- C (Fd-3m, No. 227), C on an interstitial site at the 90° Lomer dislocation, Burgers vector 1/2⟨110⟩, line along ⟨110⟩, glide plane (001), core structure: 5/7 ring, one defect per 10.1 Å of line: HSE06 on r2SCAN geometries (remark: the same calculation in r2SCAN missed its lab check in Si; the crystal between the cell's cores is strongly sheared) Eb to the dislocation (Eb > 0 attractive), EF − E_VBM = 0.03 eV 5.71 eV, Eb to the dislocation (Eb > 0 attractive), EF − E_VBM = 4.49 eV 8.03 eV